Calculations on a Cl atom (in ClSi; bonded to Si) of reacted SiCl4 (split into ClSi (on Mo) and 3 × Cl (on Mo)) on bare (110)-oriented molybdenum surface (adsorbate coverage of 0.89 per nm²) with r²SCAN ΔSCF on r²SCAN+rVV10 geometries (remark: its lab check passed, but had no case like this; other products may be lower) yield a Cl 2p3/2 core-level binding energy relative to EF (calibrated against one experimental peak) of 198.85 eV.
With r²SCAN-D4/SMD//B3LYP-D4 with no outer waters, we obtain for the aqueous conversion of [TeO(C2H4NO2)(OH)4]⁻ (octahedral, singlet, ligand bound by 1 amine N) to [TeO2(C2H4NO2)(OH)2]⁻ (octahedral, singlet, ligand bound by 1 amine N and 1 carboxyl O) (balanced by liquid water; ligand, in any protonation state: glycinate) (remark: not checked against measurements) a standard Gibbs energy change at 25 °C of 10.0 kJ mol⁻¹.
With transition-state theory on ωB97M-V//r²SCAN+rVV10, we obtain for the reaction C3H7Cl2Si* + H* → C3H8 + Cl2Si* at a full inhibitor layer of trichloro(propyl)silane (bound by Si(nPr)Cl3 + H* → SiC3H7Cl2* + HCl; 2.6 per nm²) on amorphous Si3N4 film surface with NH2 and NH site densities of 4.3 and 4.3 nm⁻², respectively (slab cell with a surface area of 1.16 nm²) (remark: r2SCAN+rVV10 missed its lab check on layers' densities and losses; its edge-sharing tetrahedra may be unusually reactive; one patch of a glass that a learned potential made; the slab has a lower form; with estimated vibrations) a log10 of the forward reaction rate constant in s⁻¹, T = 250 °C of -20.0.
With transition-state theory on rev-vdW-DF2//r²SCAN+rVV10, we obtain for the reaction O-H* + O-Ru(EtCp)* → (O)2Ru* + EtCpH (later ligand exchange; following O-H* + Ru(EtCp)(dmpd) → O-Ru(EtCp)* + Hdmpd; the grafted Ru is bonded to one O and one OH of the surface; dmpd = 2,4-dimethylpentadienyl) on a-SiO2 with 4.1 OH/nm² (lateral cell area of 1.45 nm²) (remark: r2SCAN+rVV10 missed its lab check on barriers; a spin crossing wasn't calculated; may be largely strain; one patch of a glass that a learned potential made; the products lie above the transition state) a log10[k(100 °C)/s⁻¹] of 2.7, a log10[k(200 °C)/s⁻¹] of 4.8, a log10[k(300 °C)/s⁻¹] of 6.2 and a log10[k(400 °C)/s⁻¹] of 7.2.
With DFT-r2SCAN, we obtain for an O atom (bonded to 2 Ga and 1 Zn; 2.90 Å from the defect) at an O vacancy holding one H (charge -1; as H on metal; the missing O was bonded to 3 Ga; nearest metals Ga at 1.8 Å, Ga at 2.4 Å, Ga at 2.5 Å, Ga at 2.6 Å and Zn at 3.0 Å) in amorphous Ga-Zn-O with Ga:Zn = 2:1 (remark: not checked against measurements; a learned potential made the glass; metals trap two of the electrons, and in HSE06 such forms are almost never as stable as charge +1; without the cell's charged background, about 0.2 eV higher per unit of positive charge; with the core hole its sign may differ) an initial-state O 1s core-level shift (CLS) from the mean O binding energy in the defect-free film of -0.50 eV and an initial-state ΔBE(O 1s) vs. the same atom without the defect of 0.05 eV.
With B2GP-PLYP-D3(BJ)//ωB97X-D3(BJ), we obtain for the gas-phase dissociative electron attachment e⁻ + SnPhCl3 → SnCl3⁻ + Ph (remark: not checked against measurements) a thermodynamic threshold (T = 0 K) of -0.76 eV.
Calculations on the recoil ejection of Ge from the surface of pristine Si0.5Ge0.5(100) in the p(2×2) asymmetric-dimer configuration (kick along the outward normal to the Ge atom, which has 2 Ge-Ge and 1 Ge-Si bonds to the surface and is outermost, 1.22 nm² cell at 0 K, one trajectory after a recoil of 7.518 eV) with r²SCAN molecular dynamics yield a restoring force on the germanium atom at t = 13.26 fs of 2.60 eV/Å, a restoring force on the germanium atom at t = 24.39 fs of 3.21 eV/Å, a restoring force on the germanium atom at t = 39.78 fs of 2.65 eV/Å, a restoring force on the germanium atom at t = 58.18 fs of 1.74 eV/Å, a restoring force on the germanium atom at t = 75.94 fs of 1.33 eV/Å and a restoring force on the germanium atom at t = 99.55 fs of 1.09 eV/Å.
Calculations on the conversion of adsorbed RuF5 and adsorbed silicon into adsorbed RuF4 and adsorbed SiF on Ru(0001) with r²SCAN+rVV10//rev-vdW-DF2 (remark: this method puts whole depositions too far uphill) yield a reaction energy at infinite separation of the adsorbed species of -1.63 eV.
Calculations on the gas-phase reaction MoO(OH)⁻ → MoO⁻ + OH with ωB97M-V//ωB97X-D3(BJ) (remark: not checked against measurements; a ground state's spin is unsure) yield a reaction energy for dissociation at 0 K of 4.84 eV.
With scalar-relativistic r²SCAN, we obtain for a free pair of neutral vanadium and technetium atoms (lowest-energy electronic state found) an ε_HOMO(R = 1.2 Å) of -3.74 eV, an ε_HOMO(R = 1.3 Å) of -3.84 eV, an ε_HOMO(R = 1.4 Å) of -3.99 eV, an ε_HOMO(R = 1.5 Å) of -4.15 eV and an ε_HOMO(R = 1.6 Å) of -4.30 eV.
Calculations on the band of the scissor of AsH2 bonded to Si (one mode per cell) at the reacting site after the step AsH3(g) → AsH2* + H* (at the two atoms of one dimer (bare Si and bare Si)) on clean Si(001)-2×1 (2.4 nm² cell) with DFT-PBEsol (remark: the product may have lower forms) yield a harmonic vibrational wavenumber ν̃ of 926 cm^-1.
With DFT-HSE06, we obtain for interstitial H near the interface of amorphous Al2O3 on amorphous In3GaZn2O8 (0.5 Å into the amorphous In3GaZn2O8 from interface 1, bonded to 1 O at charge +1, bonded to 1 In + 1 Zn at charge -1) (remark: one site in one model) an integrated spin density in charge state 0 of 1 μ_B, an IAO charge of the H atom, charge state 0 of 0.06 e and a largest atomic Hirshfeld spin population, on H, charge state 0 of 0.63 μ_B.
Calculations on a lithium-for-zinc substitution in ZnInGaO4 [R3m] (dopant-favourable growth limit, (Δμ_Li, Δμ_Zn) = (-2.91, -2.18) eV with respect to the elements) with r²SCAN with HSE06 band edges (remark: not checked against measurements) yield a defect formation energy at the valence band maximum (q = +2) of 1.07 eV, a defect formation energy at the valence band maximum (q = -1) of 2.99 eV and a formation energy (EF = Eg/2) of 1.48 eV.
With B3LYP-D4/C-PCM, we obtain for aqueous-phase hydrolysis by H2O of the Si–N bond of the SiO_xN_y model cluster Si(NHSiH3)(OSiH3)(OH)-NHSiH3 (pure water, 3 explicit water molecules added, via the associative pathway) (remark: this method missed its lab check; ωB97M-V's Si-N barriers are far below those from measured etch rates) a Gibbs free energy at 25 °C of the upper point relative to the lower point (points taken from the ωB97M-V barrier) of 92.5 kJ mol⁻¹.
With LAK ΔSCF on r²SCAN geometries, we obtain for the O atom (of those within 4 Å) whose 1s level changes most at an O vacancy holding one H (charge -1; with two electrons trapped on metals) in amorphous In-Zn oxide (In:Zn = 1:5) (remark: not checked against measurements; a learned potential made the glass; without the cell's charged background, about 0.2 eV higher per unit of positive charge; most sites may ionize in a larger cell; most sites are probably less stable than at charge +1) an O 1s BE shift vs. the defect-free film's O mean (average of 5 sites) of -0.44 eV, an O 1s BE shift vs. the defect-free film's O mean (lowest of 5 sites) of -0.84 eV and an O 1s core-level binding energy shift relative to the O average in the defect-free film (maximum over 5 sites) of -0.13 eV.
With DFT-r2SCAN, we obtain for Cl at the coincidence interface of Ir(111) with Al-terminated α-Al2O3(0001) (substituting for Ir 3.8 Å from the interface plane, one solute atom per 0.77 nm², matched at 3:1 surface cells, rotated by 30°, Al2O3 strained by -1.1% and -1.1%) (remark: not checked against measurements; an idealized interface, with no sites tried inside the Al2O3; the cell's two interfaces act on each other across the thin layer) an E_seg vs. substitutional solute in bulk Ir (E_seg < 0: segregation favored) of -0.28 eV.